{"formula": "monoclinic Rb2SnTeSe2(11-1)", "sg": "No. 12", "xc": "HSE06, as a correction to r²SCAN+rVV10", "remark": "about 0.6 eV more on a face of like energy", "ionisation energy by HSE06 at the most stable face [eV]": 4.98, "electron affinity by HSE06 [eV]": 2.75}
{"formula": "triclinic Pt4Te3Cl4(011)", "sg": "No. 2", "xc": "HSE06, as a correction to r²SCAN+rVV10", "ionisation energy by HSE06 at the most stable face [eV]": 6.09, "electron affinity by HSE06 [eV]": 5.02}
{"formula": "tetragonal copper cadmium gallium telluride CuCd2GaTe4(110)", "sg": "No. 121", "xc": "HSE06, as a correction to r²SCAN+rVV10", "ionisation energy by HSE06 at the most stable face [eV]": 5.42, "electron affinity by HSE06 [eV]": 4.08}
{"formula": "monoclinic Rb2GeS3(11-1)", "sg": "No. 12", "xc": "HSE06, as a correction to r²SCAN+rVV10", "remark": "about 0.7 eV more on a face of like energy", "ionisation energy by HSE06 at the most stable face [eV]": 5.25, "electron affinity by HSE06 [eV]": 1.82}
{"formula": "chalcopyrite zinc silicon diphosphide(110)", "xc": "HSE06, as a correction to r²SCAN+rVV10", "ionisation energy by HSE06 at the most stable face [eV]": 5.89, "electron affinity by HSE06 [eV]": 3.93}
{"formula": "monoclinic ZnBeGe2N4(100)", "sg": "No. 7", "xc": "HSE06, as a correction to r²SCAN+rVV10", "remark": "from the mean of two faces 0.6 eV apart", "ionisation energy by HSE06 at the most stable face [eV]": 6.74, "electron affinity by HSE06 [eV]": 2.72}
{"formula": "orthorhombic Y2MoTe3O12(100)", "sg": "No. 62", "xc": "HSE06, as a correction to r²SCAN+rVV10", "ionisation energy by HSE06 at the most stable face [eV]": 7.42, "electron affinity by HSE06 [eV]": 3.22}
{"formula": "Hg2CdTe2Se", "sg": "Cmc21", "case": "(100) surface", "xc": "HSE06, as a correction to r²SCAN+rVV10", "ionisation energy by HSE06 at the most stable face [eV]": 5.42, "electron affinity by HSE06 [eV]": 4.85}
{"formula": "Sn3WO6", "sg": "R-3", "case": "(12-32) surface", "xc": "HSE06, as a correction to r²SCAN", "remark": "a learned potential puts a cut that couldn't be used 0.24 J/m² lower", "ionisation energy by HSE06 at the most stable face [eV]": 5.20, "electron affinity by HSE06 [eV]": 4.02}
{"formula": "orthorhombic aluminium tetraoxycarbide(010)", "sg": "No. 36", "xc": "HSE06, as a correction to r²SCAN+rVV10", "ionisation energy by HSE06 at the most stable face [eV]": 8.04, "electron affinity by HSE06 [eV]": 2.85}
{"formula": "monoclinic lead zirconium oxide PbZrO4(010)", "sg": "No. 13", "xc": "HSE06, as a correction to r²SCAN+rVV10", "ionisation energy by HSE06 at the most stable face [eV]": 7.96, "electron affinity by HSE06 [eV]": 4.65}
{"formula": "tetragonal cadmium beryllium sulfide Cd3BeS4(102)", "sg": "No. 121", "xc": "HSE06, as a correction to r²SCAN+rVV10", "ionisation energy by HSE06 at the most stable face [eV]": 6.72, "electron affinity by HSE06 [eV]": 3.90}